First-principles data

We ran HSE06+D3 on C4H8N2O2Se (P-1, no. 2) (+0.5% biaxial strain in the (010) plane) and found that its lattice constant a is 5.926 Å, its lattice constant b is 7.113 Å, its lattice constant c is 8.706 Å, its density is 1.916 g/cm³, its mean distance to the nearest neighbour is 1.168 Å and its shortest distance from Se to its first shell of neighbours is 1.890 Å.
When Ta10Nb3 (P-1, no. 2) (at 3 GPa) is calculated with r2SCAN, the lattice constant a is 5.453 Å, the lattice constant b is 5.467 Å, the lattice constant c is 8.045 Å, the density is 14.97 g/cm³, the mean distance to the nearest neighbour is 2.827 Å and the shortest distance from Nb to its first shell of neighbours is 2.806 Å.
When MgGa2HfO6 (R3, no. 146) (-1.5% uniaxial strain along [0001]) is calculated with PBEsol, the volume is 10.4 Å³/atom.
We ran CHGNet 0.3.0 (machine-learned potential) on CuPt-ordered GaP0.5As0.5 (at 0.5 GPa) and found that its volume is 21.9 Å³/atom.